Computed values

formula; case; theory; remark; formation energy in the Ir-rich limit (bulk Ir reference) [eV]; solution energy (atomic Ir reference) [eV]
interstitial Ir in porous organosilicate glass (SiCOH) (methyl:Si ratio 2:3); net charge -1, Fermi energy at midgap, cell average over ground-state sites; DFT (r2SCAN); "not checked against measurements; the glass is a bond-switching model"; 4.94; -2.16